Computed values

| Crystal | Symmetry | Functional | Static dielectric constant ε0 |
|---|---|---|---|
| Ag₂Cs₂MgSe₄Zn | No. 21 | r2SCAN | 9.5 |